Calculated properties

According to ωB97M-V//r²SCAN+rVV10, the reaction HfH* + F* + H2(g) → HfH2* + HF(g) at a top Hf atom (originally bonded to 6 F) on HfF4(100) surface (in-plane supercell area: 1.52 nm2) (remark: not checked against measurements) has a reaction energy ΔE for taking up the ligand of 2.03 eV. At the ωB97M-V//r²SCAN+rVV10 level, the reaction GaCl2* + F* + SiCl4(g) → GaCl3* + SiFCl3(g) at the added Ga atom (originally bonded to 6 F) on GaF3(01-12) with a single GaF3 unit added (in-plane supercell area: 2.01 nm2) (remark: not checked against measurements) shows a reaction energy ΔE for taking up the ligand of -0.57 eV. At the HSE06-D3(BJ)//r²SCAN+rVV10 level, the reaction Hf(acac)2* + Cl* + Hacac(g) → Hf(acac)3* + HCl(g) at a top Hf atom (originally bonded to 4 O and 3 Cl) on chlorinated monoclinic HfO2(-111), with 9.2 Cl per nm² (1.31 nm² cell) (remark: not checked against measurements; a state may be metastable; crowded by its periodic images; includes the strain of a crowded layer; may include a rearrangement of the surface) shows a reaction energy ΔE for taking up the ligand of 0.22 eV. At the HSE06-D3(BJ)//r²SCAN+rVV10 level, the reaction Al* + F* + SiH4(g) → AlH* + SiH3F(g) at a top Al atom (originally bonded to 5 F) on α-AlF3(11-20) (1.39 nm² cell) (remark: not checked against measurements) shows a reaction energy ΔE for taking up the ligand of 0.57 eV. At the HSE06-D3(BJ)//r²SCAN+rVV10 level, the reaction Sc* + F* + C2H6(g) → Sc(C2H5)* + HF(g) at a top Sc atom (originally bonded to 5 F) on ScF3(100) at its fivefold site (1.62 nm² cell) (remark: not checked against measurements) shows a reaction energy ΔE for taking up the ligand of 2.89 eV. According to rev-vdW-DF2//r²SCAN+rVV10, the reaction Hf(hfac)2* + Hhfac(g) → Hf(hfac)3* + H* (on O) at a top Hf atom (originally bonded to 6 O) on unmodified (-111) face of monoclinic-phase HfO2 (in-plane supercell area: 1.31 nm2) (remark: not checked against measurements; a state may be metastable; crowded by its periodic images; the last uptake includes an O atom's return to its site) has a reaction energy ΔE for taking up the ligand of 0.30 eV. At the RPBE//r²SCAN+rVV10 level, the reaction MgH* + Cl* + H2(g) → MgH2* + HCl(g) at a top Mg atom (originally bonded to 5 Cl) on MgCl2(10-14) (1.56 nm² cell) (remark: not checked against measurements) shows a reaction energy ΔE for taking up the ligand of 1.75 eV. At the HSE06-D3(BJ)//r²SCAN+rVV10 level, the reaction Zn(THF)* + THF(g) → Zn(THF)2* at a top Zn atom (originally bonded to 4 F and 1 O) on fluorinated w-ZnO(10-10) (11.9 F/nm²) (in-plane supercell area: 1.34 nm2) (remark: not checked against measurements; the surface is metastable, as it has a lower form) shows a reaction energy ΔE for taking up the ligand of -1.00 eV. According to r²SCAN+rVV10, the reaction Zr(CH3)* + F* + CH4(g) → Zr(CH3)2* + HF(g) at a top Zr atom (originally bonded to 6 F) on (-111)-oriented β-ZrF4 surface (in-plane supercell area: 1.80 nm2) (remark: not checked against measurements) has a reaction energy ΔE for taking up the ligand of 2.94 eV. At the rev-vdW-DF2//r²SCAN+rVV10 level, the reaction Al(SCH3)* + CH3SH(g) → Al(SCH3)2* + H* (on O) at a top Al atom (originally bonded to 3 O) on bare α-Al2O3(0001) (1.37 nm² cell) (remark: not checked against measurements) shows a reaction energy ΔE for taking up the ligand of -1.99 eV. According to rev-vdW-DF2//r²SCAN+rVV10, the reaction SnCl2* + F* + SiCl4(g) → SnCl3* + SiFCl3(g) at a top Sn atom (originally bonded to 6 F) on SnF4(001) (1.65 nm² cell) (remark: not checked against measurements; a state may be metastable) has a reaction energy ΔE for taking up the ligand of -0.13 eV. At the HSE06-D3(BJ)//r²SCAN+rVV10 level, the reaction La(py)* + pyridine(g) → La(py)2* (py = pyridine) at a top La atom (originally bonded to 8 Cl) on LaCl3(10-10) surface (in-plane supercell area: 1.96 nm2) (remark: not checked against measurements; a state may be metastable) shows a reaction energy ΔE for taking up the ligand of -0.53 eV. At the ωB97M-V//r²SCAN+rVV10 level, the reaction Ni* + Cl* + NH3(g) → Ni(NH2)* + HCl(g) at a top Ni atom (originally bonded to 5 Cl) on NiCl2(10-14) (1.44 nm² cell) (remark: not checked against measurements) shows a reaction energy ΔE for taking up the ligand of 0.68 eV. According to r²SCAN+rVV10, the reaction HfCl3* + F* + HCl(g) → HfCl4* + HF(g) at a top Hf atom (originally bonded to 6 F) on amorphous HfF4 (1.39 nm² cell) (remark: not checked against measurements; a state may be metastable; one site of one small amorphous model) has a reaction energy ΔE for taking up the ligand of 0.81 eV. According to rev-vdW-DF2//r²SCAN+rVV10, the reaction Sr* + F* + Al(CH3)3(g) → Sr(CH3)* + AlF(CH3)2(g) at a top Sr atom (originally bonded to 7 F) on SrF2(111) surface (in-plane supercell area: 1.29 nm2) (remark: not checked against measurements) has a reaction energy ΔE for taking up the ligand of 1.05 eV. At the RPBE//r²SCAN+rVV10 level, the reaction Ga* + PMe3(g) → Ga(PMe3)* at a top Ga atom (originally bonded to 3 F and 2 O) on fluorinated β-Ga2O3(010) with 11.6 F/nm² (in-plane supercell area: 1.37 nm2) (remark: not checked against measurements; the surface is metastable, as it has a lower form) shows a reaction energy ΔE for taking up the ligand of -1.35 eV.